Computed values

Calculations on subsurface interstitial N under the ferromagnetic Co(0001) surface (the most weakly bound atom of an adsorbed layer of 10.5 N atoms/nm² (5 per cell), with the others left on the surface, most stable site 2.15 to 4.3 Å deep) with rev-vdW-DF2 (remark: this method missed its lab check on pure metals) yield an energy relative to adsorbed N of -0.26 eV. Calculations on N at a subsurface interstitial site of Ru(101̄1) (10.6 N/nm² adlayer (7 per cell), weakest-bound atom placed in its most stable position at most 2.15 Å beneath the surface, all others adsorbed) with rev-vdW-DF2 (remark: this method missed its lab check on pure metals; reference state: metastable, as a structure with two adatoms bonded lies lower) yield an energy relative to adsorbed N of 0.21 eV.